Simulation summary

According to DFT-PBEsol, the band of the bend of OH bonded to Si (the higher in wavenumber of 2 such; one mode per cell) at the reacting site after the step Ru(chd)(CO)3 → Ru(chd)(CO)2* + CO (chd = 1,3-cyclohexadiene) on α-cristobalite SiO2(101) with 4.9 single silanols per nm² (1.6 nm² cell) (remark: not checked against measurements; the product may have lower forms) has an IR intensity per cell with the field normal to the surface of 0.3 km/mol.

At the DFT-PBEsol level, the band of the O-H stretch of weakly hydrogen-bonded OH bonded to Ga (one mode per cell) at the reacting site after the step O-H* + MoO2Cl2 → O-MoO2Cl* + HCl on GaAs(110), with one OH on each top Ga and one H on each top As (1.4 nm² cell) (remark: not checked against measurements; the product may have lower forms) shows an IR intensity per cell with the field normal to the surface of 0.0 km/mol.

At the DFT-PBEsol level, the band of the bend of CH bonded to two C and Ru (mixed with the C-C stretch of CH bonded to two C and Ru; the highest in wavenumber of 4 such; one mode per cell) at the reacting site after the step N-H* + Ru(EtCp)(dmpd) → N-Ru(EtCp)* + Hdmpd (dmpd = 2,4-dimethylpentadienyl) on β-Si3N4(0001) with 6.0 NH2 and 6.0 NH per nm² (1.5 nm² cell) (remark: not checked against measurements; the product may have lower forms; rough, from few k-points) shows an IR intensity per cell summed over both in-plane directions of 0.3 km/mol.

According to r2SCAN+rVV10, the band of the O-H stretch of hydrogen-bonded OH bonded to Ga (one mode per cell) at the reacting site before the step O-HfCl3* + H2O → O-HfCl2(OH)* + HCl (earlier: HfCl4 binds at O-H and loses Cl as HCl) on amorphous InGaZnO4 surface carrying 6.9 × 10¹⁴ OH/cm² (1.2 nm² surface cell) (remark: not checked against measurements; one small patch, and a learned potential made the glass; other bonds also changed, which the equation doesn't show) has an IR intensity per cell with the field normal to the surface of 0.9 km/mol.

At the rev-vdW-DF2 level, the band of the O-H stretch of weakly hydrogen-bonded OH bonded to two Al (the higher in wavenumber of 2 such; one mode per cell) at the reacting site before the step O-SiMe3* + ZnEt2 → O-ZnEt* + SiMe3Et (earlier: SiMe3(NMe2) binds at O-H and loses NMe2 as HNMe2) on hydroxylated α-Al2O3(0001), with 15.3 bridging OH per nm² (1.4 nm² cell) (remark: not checked against measurements) shows an IR intensity per cell with the field normal to the surface of 53 km/mol.

At the DFT-PBEsol level, the band of the symmetric C-H stretch of CH3 bonded to Si (one mode per cell) at the reacting site after the step SiH3CH3(g) → SiH2CH3* + H* (at neighbouring atoms of two dimers in one row (bare Ge and bare Ge)) on clean Si(001)-(2×1) surface (2.4 nm² surface cell) (remark: not checked against measurements; the product may have lower forms) shows an IR intensity per cell with the field normal to the surface of 0.1 km/mol.

At the DFT-PBEsol level, the band of the rock of CH3 bonded to N (the 2nd highest in wavenumber of 3 such; 3 modes per cell) at the reacting site after the step O-H* + Hf(NMe2)4 → O-Hf(NMe2)3* + HNMe2 on MgO(111) covered with bridging OH at 13.1 per square nanometre (0.9 nm² surface cell) (remark: not checked against measurements; the product may have lower forms) shows an IR intensity per cell with the field normal to the surface of 5.9 km/mol.

According to DFT-PBEsol, the band of the symmetric C-H stretch of CH3 bonded to Pt (2 modes per cell) at the reacting site after the step Pt(MeCp)Me3 → Pt(MeCp)Me2* + Me* on Ru(0001) covered by a quarter monolayer of hcp-hollow O in a (2×2) structure (1.0 nm² surface cell) (remark: not checked against measurements; the product may have lower forms) has an IR intensity per cell with the field normal to the surface of 6.5 km/mol.

At the DFT-PBEsol level, the band of the O-H stretch of OH bonded to Hf and two Zr (one mode per cell) at the reacting site before the step O-H* + O-HfCl3* → (O)2HfCl2* + HCl (earlier: HfCl4 binds at O-H and loses Cl as HCl) on hydroxylated (-111)-oriented monoclinic ZrO2 surface with 4.5 × 10¹⁴ bridging OH/cm² (1.3 nm² surface cell) (remark: not checked against measurements; rough, from few k-points) shows an IR intensity per cell summed over both in-plane directions of 4.0 km/mol.

At the r2SCAN+rVV10 level, the band of the antisymmetric N-C stretch of CH3 bonded to N (mixed with the rock of CH3 bonded to N; the 3rd highest in wavenumber of 3 such; 3 modes per cell) at the reacting site after the step Ti(NMe2)4 → Ti(NMe2)3* + NMe2* on bare (111)-oriented Ir (1.0 nm² surface cell) (remark: not checked against measurements; the product may have lower forms) shows an IR intensity per cell with the field normal to the surface of 0.3 km/mol.

According to rev-vdW-DF2, the band of the O-H stretch of hydrogen-bonded OH bonded to two Hf (the lower in wavenumber of 2 such; one mode per cell) at the reacting site after the step O-H* + MoO2Cl2 → O-MoO2Cl* + HCl on hydroxylated (001)-oriented monoclinic HfO2 surface with 7.6 × 10¹⁴ bridging OH/cm² (1.1 nm² surface cell) (remark: not checked against measurements; the product may have lower forms) has an IR intensity per cell with the field normal to the surface of 2.2 km/mol.

At the r2SCAN+rVV10 level, the band of the bend of CH bonded to two C and Rh (mixed with the C-C stretch of CH bonded to two C and Rh; the highest in wavenumber of 6 such; 2 modes per cell) at the reacting site after the step RuCp2 → Ru(C5H5)* + C5H5* on bare (111)-oriented Rh (1.0 nm² surface cell) (remark: not checked against measurements; the product may have lower forms) shows an IR intensity per cell with the field normal to the surface of 0.0 km/mol.